{"formula": "MgLaAgIn", "sg": "F-43m, #216", "xc": "OFR2", "mean density of states in a window of roughly ±0.2 eV centred on EF [states/eV per atom]": 0.441, "average electron speed at the Fermi level [10⁵ m/s]": 6.260}
{"formula": "YCo4Sn6", "sg": "I-42m, #121", "xc": "PBEsol", "volume per atom [A^3/atom]": 18}
{"formula": "ScMoO4F", "sg": "C2/m, #12", "case": "(0 0 1) surface plane, 14.8-Å-thick slab", "xc": "MS0", "ionization potential (IP) [eV]": 9.2}
{"formula": "RbHg2InTe4", "sg": "I222", "case": "(010) surface, 4.4 Å film", "xc": "mTASK", "ionization potential (IP) [eV]": 5.5}
{"formula": "Ba2Sn3O8", "sg": "C2/m", "xc": "N12", "electron band mass [mₑ]": 0.40}
{"formula": "HfZrTi2N4", "sg": "R-3m, #166", "case": "(11-20) surface plane, 4.7-Å-thick slab", "xc": "r2SCAN", "electron work function [eV]": 3.1}
{"formula": "BaCuZn2", "sg": "R-3m, #166", "xc": "PET-OMAD-S (machine-learned potential)", "lowest ω_opt(Γ) (< 0 if imaginary) [cm-1]": 56.28}
{"formula": "Ti3Te4", "sg": "C2/m, #12", "case": "(1 1 0) surface plane, 3.6-Å-thick slab", "xc": "MVS", "electron work function [eV]": 4.3}